## short-circuited Al(111)/wurtzite GaN(0001)/Al(111) capacitor, 8 cation planes thick, fcc Al strained to fit the film, single domain
r²SCAN+rVV10 results
remark: this method missed its lab check; an electrode reconstructed; an interface reacted; sensitive to the k-mesh; includes any change in the interface's bonding
change in the electron barrier on polarization switching (pointing away from the electrode minus toward it): -0.18 eV
change in the electron barrier on polarization switching (pointing away from the electrode minus toward it, scaled to a thick film): -0.18 eV
effective screening length: -0.006 Å

## shorted metal-ferroelectric-metal structure of Pca2_1 Hf0.5Zr0.5O2(001) with Ti-terminated TiN(111) as top and bottom electrodes, 8 cation planes thick, ordered alloy, rock-salt TiN strained to fit the film, abrupt single-domain model, polarization counted from cubic fluorite, with 1/2 O added for each outermost cation at its top interface, at the top electrode
TASK on r²SCAN+rVV10 geometries results
remark: the same calculation in r2SCAN+rVV10 missed its lab check; includes any change in the interface's bonding
change in the electron barrier on polarization switching (pointing away from the electrode minus toward it): 0.31 eV

## MFM capacitor at V = 0 (film: Pca21 Hf0.5Zr0.5O2 (001), both electrodes: Mo (110)), 8 cation planes thick, ordered alloy, bcc Mo strained to fit the film, abrupt single-domain model, polarization counted from cubic fluorite, with Ta in place of all the outermost cations and 1/2 O added for each outermost cation at its top interface, at the bottom electrode
RPBE on r²SCAN+rVV10 geometries results
remark: the same calculation in r2SCAN+rVV10 missed its lab check; includes any change in the interface's bonding
change in the electron barrier on polarization switching (pointing away from the electrode minus toward it): 0.15 eV

## wurtzite Al0.67Sc0.33N(0001) film sandwiched between Ti-terminated TiN(111) electrodes under short-circuit conditions, 8 cation planes thick, ordered alloy with zigzag chains of the rarer cation, rock-salt TiN strained to fit the film, abrupt single-domain model, with 1/3 N removed for each outermost cation at its top interface, at the bottom electrode
TASK on r²SCAN+rVV10 geometries results
remark: the same calculation in r2SCAN+rVV10 missed its lab check; the electrode is strained by up to 5.6%; includes any change in the interface's bonding
change in the electron barrier on polarization switching (pointing away from the electrode minus toward it): -1.30 eV

## short-circuited Al(111)/wurtzite AlN(0001)/Al(111) capacitor, 10 cation planes thick, fcc Al strained to fit the film, abrupt single-domain model
PBEsol on r²SCAN+rVV10 geometries results
remark: the same calculation in r2SCAN+rVV10 missed its lab check; an electrode reconstructed; includes any change in the interface's bonding
change in the electron barrier on polarization switching (pointing away from the electrode minus toward it): -0.07 eV

## a shorted capacitor of polar (Pca21) Hf0.5Zr0.5O2 (001) between W(110) electrodes, 8 cation planes thick, ordered alloy, bcc W strained to fit the film, abrupt single-domain model, polarization counted from cubic fluorite, with 1/6 O added for each outermost cation at its top interface, at the top electrode
PBEsol with a finer k-mesh on r²SCAN+rVV10 geometries results
remark: the same calculation in r2SCAN+rVV10 missed its lab check; includes any change in the interface's bonding
change in the electron barrier on polarization switching (pointing away from the electrode minus toward it): -0.25 eV

## a shorted capacitor of polar (Pca21) HfO2 (001) between Nb(110) electrodes, 8 cation planes thick, bcc Nb strained to fit the film, abrupt single-domain model, polarization counted from cubic fluorite
r²SCAN+rVV10 results
remark: this method missed its lab check; includes any change in the interface's bonding
change in the electron barrier on polarization switching (pointing away from the electrode minus toward it): -0.23 eV
change in the electron barrier on polarization switching (pointing away from the electrode minus toward it, scaled to a thick film): -0.22 eV
effective screening length: -0.018 Å

## (001)-oriented ferroelectric PbTiO3 film (P4mm) sandwiched between short-circuited ruthenium-terminated RuAl(001) electrodes, 17 cation planes thick, ending in PbO, CsCl-type RuAl strained to fit the film, abrupt single-domain model
PBEsol with a finer k-mesh on r²SCAN+rVV10 geometries results
remark: the same calculation in r2SCAN+rVV10 missed its lab check; the electrode is strained by up to 8.0%; includes any change in the interface's bonding
change in the electron barrier on polarization switching (pointing away from the electrode minus toward it): -0.15 eV

## a shorted capacitor of polar (Pca21) Hf0.5Zr0.5O2 (001) between VO2-ended SrVO3(001) electrodes, 8 cation planes thick, ordered alloy, cubic perovskite SrVO3 strained to fit the film, abrupt single-domain model, polarization counted from cubic fluorite
LDA on r²SCAN+rVV10 geometries results
remark: the same calculation in r2SCAN+rVV10 missed its lab check; the electrode is strained by up to 6.8%; an electrode reconstructed; sensitive to spin; includes any change in the interface's bonding
change in the electron barrier on polarization switching (pointing away from the electrode minus toward it): -0.06 eV

## MFM capacitor at V = 0 (film: Pca21 Hf0.5Zr0.5O2 (001), both electrodes: Zr (0001)), 8 cation planes thick, ordered alloy, hcp Zr strained to fit the film, abrupt single-domain model, polarization counted from cubic fluorite
RPBE on r²SCAN+rVV10 geometries results
remark: the same calculation in r2SCAN+rVV10 missed its lab check; the electrode is strained by up to 6.6%; an electrode reconstructed; includes any change in the interface's bonding
change in the electron barrier on polarization switching (pointing away from the electrode minus toward it): -0.43 eV

## tetragonal-phase (P4mm) PbTiO3(001) with RuO2-terminated SrRuO3(001) top and bottom contacts shorted together, 17 cation planes thick, ending in PbO, cubic perovskite SrRuO3 strained to fit the film, abrupt single-domain model, with Ba in place of all the outermost cations at its top interface, at the bottom electrode
TASK on r²SCAN+rVV10 geometries results
remark: the same calculation in r2SCAN+rVV10 missed its lab check; carriers spilled into the film in r2SCAN+rVV10, so barriers and fields reflect a pinned band edge, not the interface; sensitive to spin; a band edge is near the Fermi level in r2SCAN+rVV10, so carriers may spill into the film; includes any change in the interface's bonding
change in the electron barrier on polarization switching (pointing away from the electrode minus toward it): 1.14 eV

## MFM capacitor at V = 0 (film: Pca21 Hf0.5Zr0.5O2 (111), both electrodes: Ru (0001)), 6 cation planes thick, ordered alloy, hcp Ru strained to fit the film, abrupt single-domain model, polarization counted from cubic fluorite, with Nb in place of all the outermost cations and 1/2 O added for each outermost cation at its top interface, at the top electrode
PBEsol on r²SCAN+rVV10 geometries results
remark: the same calculation in r2SCAN+rVV10 missed its lab check; includes any change in the interface's bonding
change in the electron barrier on polarization switching (pointing away from the electrode minus toward it): -0.30 eV

## tetragonal-phase (P4mm) BaTiO3(001) with LaO-terminated LaNiO3(001) top and bottom contacts shorted together, 17 cation planes thick, ending in TiO2, cubic perovskite LaNiO3 strained to fit the film, abrupt single-domain model
LDA on r²SCAN+rVV10 geometries results
remark: the same calculation in r2SCAN+rVV10 missed its lab check; carriers spilled into the film in r2SCAN+rVV10, so barriers and fields reflect a pinned band edge, not the interface; includes any change in the interface's bonding
change in the electron barrier on polarization switching (pointing away from the electrode minus toward it): 0.85 eV

## a shorted capacitor of polar (Pca21) Hf0.5Zr0.5O2 (111) between Ni(111) electrodes, 6 cation planes thick, ordered alloy, fcc Ni strained to fit the film, abrupt single-domain model, polarization counted from cubic fluorite
LDA on r²SCAN+rVV10 geometries results
remark: the same calculation in r2SCAN+rVV10 missed its lab check; includes any change in the interface's bonding
change in the electron barrier on polarization switching (pointing away from the electrode minus toward it): -0.03 eV

## tetragonal PbTiO3(001) thin film (space group P4mm) with platinum (001) top and bottom electrodes shorted together, 16 cation planes thick, ending in TiO2 below and PbO above, fcc Pt strained to fit the film, abrupt single-domain model, at the top electrode
LDA on r²SCAN+rVV10 geometries results
remark: the same calculation in r2SCAN+rVV10 missed its lab check; a band edge is near the Fermi level in r2SCAN+rVV10, so carriers may spill into the film; includes any change in the interface's bonding
change in the electron barrier on polarization switching (pointing away from the electrode minus toward it): 0.25 eV

## a shorted capacitor of wurtzite Al0.67Sc0.33N (0001) between Al(111) electrodes, 8 cation planes thick, ordered alloy with zigzag chains of the rarer cation, fcc Al strained to fit the film, abrupt single-domain model, with 1/3 H added for each outermost cation at its top interface, at the bottom electrode
PBEsol with a finer k-mesh on r²SCAN+rVV10 geometries results
remark: the same calculation in r2SCAN+rVV10 missed its lab check; an electrode reconstructed; includes any change in the interface's bonding
change in the electron barrier on polarization switching (pointing away from the electrode minus toward it): -0.26 eV

## (001) slab of HfO2 in the polar orthorhombic Pca2_1 phase between the VO2 faces of shorted SrVO3(001) electrodes, 8 cation planes thick, cubic perovskite SrVO3 strained to fit the film, abrupt single-domain model, polarization counted from cubic fluorite
PBEsol on r²SCAN+rVV10 geometries results
remark: the same calculation in r2SCAN+rVV10 missed its lab check; the electrode is strained by up to 7.2%; an electrode reconstructed; sensitive to spin; includes any change in the interface's bonding
change in the electron barrier on polarization switching (pointing away from the electrode minus toward it): -0.57 eV

## a shorted capacitor of polar (Pca21) Hf0.5Zr0.5O2 (001) between RuAl(110) electrodes, 6 cation planes thick, ordered alloy, CsCl-type RuAl strained to fit the film, abrupt single-domain model, polarization counted from cubic fluorite
spin-polarized r²SCAN+rVV10 on geometries relaxed without spin results
remark: the same calculation in r2SCAN+rVV10 missed its lab check; the film is so thin that its interfaces distort its middle; includes any change in the interface's bonding
change in the electron barrier on polarization switching (pointing away from the electrode minus toward it): 0.10 eV

## wurtzite GaN(0001) capacitor with Ru(0001) electrodes under short-circuit boundary conditions, 8 cation planes thick, hcp Ru strained to fit the film, abrupt single-domain model
RPBE on r²SCAN+rVV10 geometries results
remark: the same calculation in r2SCAN+rVV10 missed its lab check; includes any change in the interface's bonding
change in the electron barrier on polarization switching (pointing away from the electrode minus toward it): -0.53 eV

## short-circuited Pt(111)/wurtzite Al0.67Sc0.33N(0001)/Pt(111) capacitor, 8 cation planes thick, ordered alloy with zigzag chains of the rarer cation, fcc Pt strained to fit the film, abrupt single-domain model, with Si in place of all the outermost cations at its top interface, at the bottom electrode
TASK on r²SCAN+rVV10 geometries results
remark: the same calculation in r2SCAN+rVV10 missed its lab check; an electrode reconstructed; includes any change in the interface's bonding
change in the electron barrier on polarization switching (pointing away from the electrode minus toward it): -0.43 eV

## tetragonal-phase (P4mm) BaTiO3(001) with RuO2-terminated SrRuO3(001) top and bottom contacts shorted together, 17 cation planes thick, ending in BaO, cubic perovskite SrRuO3 strained to fit the film, abrupt single-domain model, with Ca in place of all the outermost cations at its top interface, at the bottom electrode
PBEsol with a finer k-mesh on r²SCAN+rVV10 geometries results
remark: the same calculation in r2SCAN+rVV10 missed its lab check; sensitive to spin; a band edge may be pinned at the Fermi level; a band edge is near the Fermi level in r2SCAN+rVV10, so carriers may spill into the film; includes any change in the interface's bonding
change in the electron barrier on polarization switching (pointing away from the electrode minus toward it): 0.73 eV

## MFM capacitor at V = 0 (film: Pca21 HfO2 (001), both electrodes: V (110)), 8 cation planes thick, bcc V strained to fit the film, abrupt single-domain model, polarization counted from cubic fluorite
LDA on r²SCAN+rVV10 geometries results
remark: the same calculation in r2SCAN+rVV10 missed its lab check; includes any change in the interface's bonding
change in the electron barrier on polarization switching (pointing away from the electrode minus toward it): 0.26 eV

## short-circuited W(110)/wurtzite Al0.67Sc0.33N(0001)/W(110) capacitor, 6 cation planes thick, ordered alloy with zigzag chains of the rarer cation, bcc W strained to fit the film, abrupt single-domain model
RPBE on r²SCAN+rVV10 geometries results
remark: the same calculation in r2SCAN+rVV10 missed its lab check; the film is so thin that its interfaces distort its middle; includes any change in the interface's bonding
change in the electron barrier on polarization switching (pointing away from the electrode minus toward it): -0.59 eV

## polar orthorhombic ZrO2(111) thin film (space group Pca2_1) with vanadium-terminated VN(111) top and bottom electrodes shorted together, 6 cation planes thick, rock-salt VN strained to fit the film, abrupt single-domain model, polarization counted from cubic fluorite
PBEsol with a finer k-mesh on r²SCAN+rVV10 geometries results
remark: the same calculation in r2SCAN+rVV10 missed its lab check; the electrode is strained by up to 6.5%; an electrode reconstructed; includes any change in the interface's bonding
change in the electron barrier on polarization switching (pointing away from the electrode minus toward it): -0.27 eV